Computed values

VOF (Pna21, no. 33); DFT-r2SCAN; density: 4.44 g/cm³; energy above competing phases: 61 meV/atom; cohesive energy: 5.71 eV/atom [measured: VOF (rutile, P42/mnm): density 4.46 g/cm³ (directly observed density)]
BaFe2O2Se2 (C2/m, no. 12); DFT-r2SCAN; volume: 22.5 Å³ per atom
BaTcSbF (P4/nmm, no. 129); DFT-r2SCAN (remark: the magnetic order is undecided); net magnetic moment: 0.25 μB per atom
Th2(CN2)N2 (P-3m1); DFT-r2SCAN; density: 7.70 g/cm³; energy above competing phases: -240 meV/atom; cohesive energy: 6.98 eV/atom
YCoSi2 (Cmcm, no. 63); DFT-PBEsol; volume: 15.6 Å³ per atom
Rb2NaMnCl6 (I4/mmm, no. 139); r2SCAN+U+rVV10; volume: 25.9 Å³ per atom
PaCu (Pm-3m, no. 221); DFT-r2SCAN; formation energy: 0.26 eV per atom
WMo5BC3 (Amm2, no. 38); DFT-r2SCAN; net magnetic moment: 0.00 μB per atom
FeSi4P4 (P1, no. 1); DFT-PBE; volume: 16.1 Å³ per atom
Li2MnSn3O8 (P21/c, no. 14); r2SCAN+U; theoretical least direct gap: 1.06 eV
NbSeBr3 (P2/c, no. 13); r2SCAN+D4; formation energy: -1.00 eV per atom
Ba3SnS5 (I4/mcm, no. 140); HSEsol; theoretical least direct gap: 2.71 eV; theoretical band gap with spin-orbit coupling: 2.72 eV; density: 4.61 g/cm³; energy above competing phases: 29 meV/atom
CsNaTe (P4/nmm); r2SCAN+rVV10; density: 3.97 g/cm³; energy above competing phases: -51 meV/atom; cohesive energy: 2.71 eV/atom
CsBaBi (P-62m); r2SCAN+rVV10; shear modulus: 9 GPa; Young's modulus: 23 GPa
LaTeI (Pnma, no. 62); DFT-PBE; theoretical band gap: 1.56 eV
corderoite (Hg3S2Cl2); HSE06, on r2SCAN+rVV10's cells; slope of the HSE06 band gap with pressure: 2.0 meV per GPa; HSE06 gap's slope with the logarithm of the volume: -0.07 eV
Mg3TeS2 (P42/mnm, no. 136); DFT-r2SCAN; theoretical least direct gap: 3.26 eV
B4O4F4 (I4/mmm, no. 139); r2SCAN0; volume: 13.5 Å³ per atom
GdScB4C4 (P4/m, no. 83); DFT-r2SCAN; shear modulus: 119 GPa; Young's modulus: 294 GPa
LiNiF4 (C2, no. 5); r2SCAN+U; theoretical least direct gap: 1.17 eV
HfPt2Cu (I4/mmm, no. 139); DFT-r2SCAN; density: 16.99 g/cm³; energy above competing phases: -36 meV/atom; cohesive energy: 6.33 eV/atom; states at Fermi level: 0.35 per eV per atom
CsBiW2O8 (P-3, no. 147); DFT-HSE06; theoretical band gap: 5.16 eV
NbS4 (C2/m, no. 12); HSEsol; theoretical least direct gap: 1.73 eV; density: 3.08 g/cm³; energy above competing phases: 24 meV/atom [measured: NbS4 (amorphous): density 3.38 g/cm³ (mechanochemically prepared powder, gas pycnometry)]
CsSrBi (P63/mmc, no. 194); r2SCAN+rVV10; formation energy: -0.83 eV per atom